Computed values

r2SCAN run on rhombohedral Ba16Zr3Ti12WO48 (space group R3m, rhombohedral) finished: theoretical density = 6.22 g/cm3, E_hull (compound itself excluded from the hull) = 9 meV atom⁻¹, cohesion energy = 6.52 eV atom⁻¹
r2SCAN+rVV10 run on tetragonal HgAl2Te4 (space group I-4, tetragonal) finished: theoretical density = 5.65 g/cm3, E_hull (compound itself excluded from the hull) = -29 meV atom⁻¹, cohesion energy = 3.06 eV atom⁻¹ [experiment: density = 5.81 g/cm³ (defect chalcopyrite, structure assignment uncertain)]
r2SCAN+rVV10 run on hexagonal Mn2GeC (space group P6_3/mmc, hexagonal) finished: theoretical density = 7.27 g/cm3, E_hull (compound itself excluded from the hull) = 57 meV atom⁻¹, cohesion energy = 4.79 eV atom⁻¹, N(E_F) = 0.10 per eV per atom
r2SCAN run on rhombohedral Zr2Nb2C3 (space group R-3m, rhombohedral) finished: theoretical density = 7.08 g/cm3, E_hull (compound itself excluded from the hull) = 19 meV atom⁻¹, cohesion energy = 7.54 eV atom⁻¹, N(E_F) = 0.24 per eV per atom
r2SCAN run on orthorhombic Sr3Al2Si2 (space group Immm, orthorhombic) finished: theoretical density = 3.16 g/cm3, E_hull (compound itself excluded from the hull) = -42 meV atom⁻¹, cohesion energy = 3.61 eV atom⁻¹, N(E_F) = 0.27 per eV per atom
r2SCAN run on orthorhombic HfVP (space group Pnma, orthorhombic) finished: theoretical density = 9.71 g/cm3, E_hull (compound itself excluded from the hull) = -146 meV atom⁻¹, cohesion energy = 5.98 eV atom⁻¹, N(E_F) = 0.42 per eV per atom
r2SCAN run on tetragonal VPd6Cd (space group P4/mmm, tetragonal) finished: theoretical density = 10.99 g/cm3, E_hull (compound itself excluded from the hull) = -22 meV atom⁻¹, cohesion energy = 4.11 eV atom⁻¹, N(E_F) = 0.62 per eV per atom
r2SCAN run on rhombohedral ordered In0.75Al0.25 (space group R-3m, rhombohedral) finished: theoretical density = 6.44 g/cm3, cohesion energy = 2.58 eV atom⁻¹, N(E_F) = 0.45 per eV per atom
r2SCAN+rVV10 run on orthorhombic perovskite SrHfO3 (space group Pnma, orthorhombic), treated as non-magnetic finished: theoretical density = 7.71 g/cm3, cohesion energy = 7.16 eV atom⁻¹ [experiment: SrHfO3 (orthorhombic perovskite, Pnma): density = 7.6 g/cm³]
r2SCAN run on tetragonal Cu3Ag2 (space group P4/m, tetragonal) finished: theoretical density = 9.75 g/cm3, E_hull (compound itself excluded from the hull) = 117 meV atom⁻¹, cohesion energy = 3.37 eV atom⁻¹, N(E_F) = 0.25 per eV per atom
r2SCAN run on Hf3Ti2Ge3 (space group P63/mcm) finished: theoretical density = 10.02 g/cm3, E_hull (compound itself excluded from the hull) = -24 meV atom⁻¹, cohesion energy = 5.82 eV atom⁻¹, N(E_F) = 0.43 per eV per atom
r2SCAN run on monoclinic Hf3C2O (space group C2/m, monoclinic) finished: theoretical density = 12.94 g/cm3, E_hull (compound itself excluded from the hull) = 46 meV atom⁻¹, cohesion energy = 7.86 eV atom⁻¹, N(E_F) = 0.24 per eV per atom
r2SCAN run on monoclinic Y6Se2S3 (space group C2/m, monoclinic) finished: theoretical density = 5.01 g/cm3, E_hull (compound itself excluded from the hull) = 14 meV atom⁻¹, cohesion energy = 5.48 eV atom⁻¹, N(E_F) = 0.40 per eV per atom
r2SCAN run on tetragonal Pr4SbTe3 (space group I4/mmm, tetragonal) finished: theoretical density = 6.68 g/cm3, E_hull (compound itself excluded from the hull) = 1 meV atom⁻¹, N(E_F) = 0.46 per eV per atom
r2SCAN+rVV10 run on rhombohedral LiGdTe2 (space group R-3m, rhombohedral) finished: theoretical density = 6.03 g/cm3, E_hull (compound itself excluded from the hull) = -31 meV atom⁻¹, cohesion energy = 4.23 eV atom⁻¹
r2SCAN run on cubic MgCu2 (space group Fd-3m, cubic) finished: theoretical density = 5.97 g/cm3, E_hull (compound itself excluded from the hull) = -56 meV atom⁻¹, cohesion energy = 3.29 eV atom⁻¹, N(E_F) = 0.39 per eV per atom [experiment: density = 5.76 g/cm³ (single crystal, 298 K)]
r2SCAN run on Sr5Fe5O14 (space group Pmmm) finished: theoretical density = 5.49 g/cm3, E_hull (compound itself excluded from the hull) = 17 meV atom⁻¹, cohesion energy = 5.32 eV atom⁻¹, N(E_F) = 0.11 per eV per atom
rev-vdW-DF2 run on α-Ta2C finished: theoretical density = 15.01 g/cm3, E_hull (compound itself excluded from the hull) = -85 meV atom⁻¹, N(E_F) = 0.22 per eV per atom [experiment: density = 15.1 g/cm³ (298 K)]
r2SCAN run on tetragonal ZrO2 finished: theoretical density = 6.03 g/cm3, E_hull (compound itself excluded from the hull) = 27 meV atom⁻¹, cohesion energy = 7.51 eV atom⁻¹ [experiment: density = 6.1 g/cm³ (tetragonal, theoretical density); ZrO2 (P21/c): cohesive energy = 7.59 eV per atom (atomization enthalpy at 298 K, from measured heats, thermochemical cycle)]
r2SCAN+rVV10 run on CdI2-type NiTe2 finished: theoretical density = 7.68 g/cm3, cohesion energy = 3.55 eV atom⁻¹, N(E_F) = 0.516 per eV per atom [experiment: density = 7.575 g/cm³ (hexagonal, 300 K)]
r2SCAN+U run on monoclinic Mn5O8 (space group C2/m, monoclinic) finished: theoretical density = 4.89 g/cm3, E_hull (compound itself excluded from the hull) = 0 meV atom⁻¹ [experiment: density = 4.85 g/cm³ (monoclinic, 293 K)]
r2SCAN run on tetragonal ordered AlSb0.5As0.5 (space group I-42d, tetragonal) finished: theoretical density = 4.01 g/cm3, E_hull (compound itself excluded from the hull) = 20 meV atom⁻¹, cohesion energy = 3.58 eV atom⁻¹
r2SCAN run on tetragonal Fe47ZnGe16 (space group I4/mmm, tetragonal) finished: theoretical density = 8.09 g/cm3, E_hull (compound itself excluded from the hull) = 8 meV atom⁻¹, cohesion energy = 4.48 eV atom⁻¹, N(E_F) = 0.38 per eV per atom
r2SCAN run on cubic VOs (space group Pm-3m, cubic) finished: theoretical density = 14.69 g/cm3, cohesion energy = 6.72 eV atom⁻¹, N(E_F) = 0.762 per eV per atom